Computed values

SrCuSb(11-20) [P6₃/mmc], 8.9 Å thick / WC / surface energy σ 1.00 J/m²
TiAl [C2/m], (010) surface, 4.4 Å film / DFT (PBE) (remark: doubtful: it includes the strain energy of another functional's geometry) / surface energy σ 1.92 J/m²